orthorhombic Ca₂Cu in Pnma by DFT (PBEsol) => volume 29 Å³ per atom
RbFeS2O8 in P-3, neutral S vacancy, 36-atom cell by r2SCAN meta-GGA (remark: not the ground state) => largest spin moment on one atom 4.087 μB
rhombohedral LiN₃ (lithium azide) in R-3m, (11-20) slab, film 8.1 angstroms in thickness by sX-LDA => electron affinity 2.4 eV
tetragonal ZrCoPt₂ in I4/mmm, (100) slab, film 5.8 angstroms in thickness by SevenNet-l3i5 (machine-learned potential) => surface energy 2.0 J/m²